Within r2SCAN on r2SCAN+rVV10 geometries, a surface Hf atom (bonded to 6 O, and to N of the adsorbate; 1.4 Å below the adsorbate-free surface's top heavy atom) beside intact adsorbed Sn(NMe2)4 on amorphous HfO2 with 6.7 OH per nm² (coverage 0.84 per nm²) (remark: one small patch, and a learned potential made the glass; at best metastable, as a reacted form is lower; a bond of the surface opens) is found to have a ground-state Bader charge of Hf of 2.65 e and a Hf Bader charge (core-hole state, incl. hole charge) of 2.77 e.
Within r2SCAN on r2SCAN+rVV10 geometries, a Hf atom (bonded to 4 Br, and to O of the surface) of intact adsorbed HfBr4 on dried amorphous SiO2 surface with strained, exposed Si and a free OH density of 1.4 nm⁻² (surface coverage 0.69 nm⁻²) (remark: one small patch, and a learned potential made the glass; the surface is metastable, as it has a lower form; at best metastable, as a reacted form is lower) is found to have a ground-state Bader charge of Hf of 2.25 e, a Hf Bader charge (core-hole state, incl. hole charge) of 2.16 e and a ΔN_Bader of the adsorbate (core-hole state minus ground state, overestimates charge transfer) of 0.11.